HSE06 run on As2Ga2In2NP (Pm) (remark: doubtful: it includes the strain energy of another functional's geometry) finished: E_mix (ref. InGaNAs and InGaPAs, both Pmn21) = 29.95 meV/atom